{"formula": "RhYO3", "sg": "No. 62", "xc": "r2SCAN", "wavenumber ν̃ of the most intense IR line [1/cm]": 576, "intensity of the strongest infrared line [km/mol]": 567, "infrared intensity sum [km/mol]": 3283, "highest infrared-active longitudinal optical mode frequency [1/cm]": 655}
{"formula": "VSrBaS4", "sg": "No. 11", "xc": "r2SCAN+U+rVV10 and HSE06", "wavenumber ν̃ of the most intense IR line [1/cm]": 408, "intensity of the strongest infrared line [km/mol]": 637, "infrared intensity sum [km/mol]": 2508, "highest infrared-active longitudinal optical mode frequency [1/cm]": 500}
{"formula": "BYF (BaY2F8)", "sg": "No. 12", "xc": "r2SCAN", "wavenumber ν̃ of the most intense IR line [1/cm]": 274, "intensity of the strongest infrared line [km/mol]": 789, "infrared intensity sum [km/mol]": 3166, "highest infrared-active longitudinal optical mode frequency [1/cm]": 504}
{"formula": "In2MgCu2S5", "sg": "No. 8", "xc": "r2SCAN", "wavenumber ν̃ of the most intense IR line [1/cm]": 311, "intensity of the strongest infrared line [km/mol]": 343, "infrared intensity sum [km/mol]": 2676, "highest infrared-active longitudinal optical mode frequency [1/cm]": 397}
{"formula": "RhHoSr3O6", "sg": "No. 167", "xc": "r2SCAN", "wavenumber ν̃ of the most intense IR line [1/cm]": 400, "intensity of the strongest infrared line [km/mol]": 1356, "infrared intensity sum [km/mol]": 6413, "highest infrared-active longitudinal optical mode frequency [1/cm]": 602}
{"formula": "InScAg2O4", "sg": "No. 164", "xc": "r2SCAN", "wavenumber ν̃ of the most intense IR line [1/cm]": 324, "intensity of the strongest infrared line [km/mol]": 1783, "infrared intensity sum [km/mol]": 5203, "highest infrared-active longitudinal optical mode frequency [1/cm]": 671}
{"formula": "Sc2Ba3O5Te", "sg": "No. 123", "xc": "r2SCAN", "wavenumber ν̃ of the most intense IR line [1/cm]": 277, "intensity of the strongest infrared line [km/mol]": 4909, "infrared intensity sum [km/mol]": 10359, "highest infrared-active longitudinal optical mode frequency [1/cm]": 788}
{"formula": "Pt2PdZnO6", "sg": "No. 65", "xc": "r2SCAN", "wavenumber ν̃ of the most intense IR line [1/cm]": 621, "intensity of the strongest infrared line [km/mol]": 1482, "infrared intensity sum [km/mol]": 3860, "highest infrared-active longitudinal optical mode frequency [1/cm]": 738}
{"formula": "MnKP4O12", "sg": "No. 12", "xc": "r2SCAN+U and HSE06", "wavenumber ν̃ of the most intense IR line [1/cm]": 909, "intensity of the strongest infrared line [km/mol]": 2858, "infrared intensity sum [km/mol]": 14235, "highest infrared-active longitudinal optical mode frequency [1/cm]": 1330}
{"formula": "Zn(HSeO3)2·2H2O", "sg": "P21/c", "xc": "r2SCAN+rVV10 and r2SCAN", "wavenumber ν̃ of the most intense IR line [1/cm]": 3144, "intensity of the strongest infrared line [km/mol]": 3917, "infrared intensity sum [km/mol]": 17260, "highest infrared-active longitudinal optical mode frequency [1/cm]": 3555}
{"formula": "SrMg2CrN4", "sg": "Pmn21", "xc": "r2SCAN", "wavenumber ν̃ of the most intense IR line [1/cm]": 769, "intensity of the strongest infrared line [km/mol]": 2347, "infrared intensity sum [km/mol]": 9000, "highest infrared-active longitudinal optical mode frequency [1/cm]": 912}
{"formula": "WBiSbO6", "sg": "No. 5", "xc": "r2SCAN", "wavenumber ν̃ of the most intense IR line [1/cm]": 701, "intensity of the strongest infrared line [km/mol]": 1913, "infrared intensity sum [km/mol]": 11942, "highest infrared-active longitudinal optical mode frequency [1/cm]": 1005}
{"formula": "ScFe2BiO6", "sg": "No. 146", "xc": "r2SCAN+U and HSE06", "wavenumber ν̃ of the most intense IR line [1/cm]": 308, "intensity of the strongest infrared line [km/mol]": 3214, "infrared intensity sum [km/mol]": 11918, "highest infrared-active longitudinal optical mode frequency [1/cm]": 659}
{"formula": "Ga4SnS7", "sg": "Pc", "xc": "r2SCAN", "wavenumber ν̃ of the most intense IR line [1/cm]": 309, "intensity of the strongest infrared line [km/mol]": 450, "infrared intensity sum [km/mol]": 3763, "highest infrared-active longitudinal optical mode frequency [1/cm]": 408}
{"formula": "alpha-calcium pentafluoroaluminate", "sg": "No. 15", "xc": "r2SCAN", "wavenumber ν̃ of the most intense IR line [1/cm]": 678, "intensity of the strongest infrared line [km/mol]": 566, "infrared intensity sum [km/mol]": 2290, "highest infrared-active longitudinal optical mode frequency [1/cm]": 800}
{"formula": "Na2Se2", "sg": "P63/mmc", "xc": "r2SCAN+rVV10 and r2SCAN", "wavenumber ν̃ of the most intense IR line [1/cm]": 191, "intensity of the strongest infrared line [km/mol]": 146, "infrared intensity sum [km/mol]": 380, "highest infrared-active longitudinal optical mode frequency [1/cm]": 222}
{"formula": "NiAlW2O8", "sg": "P1", "xc": "r2SCAN+U and HSE06", "wavenumber ν̃ of the most intense IR line [1/cm]": 690, "intensity of the strongest infrared line [km/mol]": 1202, "infrared intensity sum [km/mol]": 13389, "highest infrared-active longitudinal optical mode frequency [1/cm]": 890}
{"formula": "Li6Rb5B11O22", "sg": "No. 5", "xc": "r2SCAN", "wavenumber ν̃ of the most intense IR line [1/cm]": 1437, "intensity of the strongest infrared line [km/mol]": 3443, "infrared intensity sum [km/mol]": 29314, "highest infrared-active longitudinal optical mode frequency [1/cm]": 1500}
{"formula": "Nb2NiMg2O8", "sg": "No. 15", "xc": "r2SCAN+U and HSE06", "wavenumber ν̃ of the most intense IR line [1/cm]": 671, "intensity of the strongest infrared line [km/mol]": 1701, "infrared intensity sum [km/mol]": 13064, "highest infrared-active longitudinal optical mode frequency [1/cm]": 868}
{"formula": "CaIn2Te4", "sg": "Cccm", "xc": "r2SCAN+rVV10 and r2SCAN", "wavenumber ν̃ of the most intense IR line [1/cm]": 134, "intensity of the strongest infrared line [km/mol]": 344, "infrared intensity sum [km/mol]": 1527, "highest infrared-active longitudinal optical mode frequency [1/cm]": 190}
{"formula": "Al2VO(BO3)2", "sg": "R32", "xc": "r2SCAN+U and HSE06", "wavenumber ν̃ of the most intense IR line [1/cm]": 1285, "intensity of the strongest infrared line [km/mol]": 4520, "infrared intensity sum [km/mol]": 9008, "highest infrared-active longitudinal optical mode frequency [1/cm]": 1415}
{"formula": "AgLaSr2Se4", "sg": "No. 10", "xc": "r2SCAN+rVV10 and r2SCAN", "wavenumber ν̃ of the most intense IR line [1/cm]": 138, "intensity of the strongest infrared line [km/mol]": 346, "infrared intensity sum [km/mol]": 1835, "highest infrared-active longitudinal optical mode frequency [1/cm]": 211}
{"formula": "InBiTe3", "sg": "No. 11", "xc": "r2SCAN+rVV10 and r2SCAN", "wavenumber ν̃ of the most intense IR line [1/cm]": 80, "intensity of the strongest infrared line [km/mol]": 349, "infrared intensity sum [km/mol]": 990, "highest infrared-active longitudinal optical mode frequency [1/cm]": 203}
{"formula": "Ba3GeO5", "sg": "No. 160", "xc": "r2SCAN", "wavenumber ν̃ of the most intense IR line [1/cm]": 698, "intensity of the strongest infrared line [km/mol]": 910, "infrared intensity sum [km/mol]": 5532, "highest infrared-active longitudinal optical mode frequency [1/cm]": 748}